With LAK with a full core hole on r²SCAN geometries, we obtain for an O atom (of a hydroxyl; neighbours Zn at 1.97 Å (which has 5 O), In at 2.13 Å (6 O); H at 0.984 Å; 0.98 Å from the defect) at interstitial H (charge +1; as a hydroxyl; nearest metals Zn at 2.3 Å, In at 2.6 Å, Ga at 2.6 Å, Zn at 2.7 Å and In at 3.0 Å) in melt-quenched amorphous InGaZnO₄ (quench rate 270 K/ps) (broadening width 1 eV, energies corrected to reproduce the experimental peak in ZnO) (remark: such values missed their lab check; a learned potential made the glass) an onset of the O K-edge absorption (where the cross-section reaches 0.25 Mb) of 532.79 eV, a centroid of the O K-edge absorption (over 528 to 548 eV) of 539.50 eV, a peak energy of the O K-edge absorption (1st of 4 peaks) of 535.0 eV, a peak energy of the O K-edge absorption (2nd of 4 peaks) of 537.2 eV, a peak energy of the O K-edge absorption (3rd of 4 peaks) of 539.0 eV and a peak energy of the O K-edge absorption (4th of 4 peaks) of 545.7 eV.